Calculated properties

transition-state theory on PBE0-D3(BJ) run on the gas-phase reaction Si(NEtMe)(OMe)3 → Si(NHMe)(OMe)3 + C2H4 (remark: not checked against measurements) finished: log10 k_uni (s⁻¹) in the high-pressure limit at 200 °C = -18.5, log10 k_uni (s⁻¹) in the high-pressure limit at 300 °C = -13.0, log10 k_uni (s⁻¹) in the high-pressure limit at 400 °C = -9.0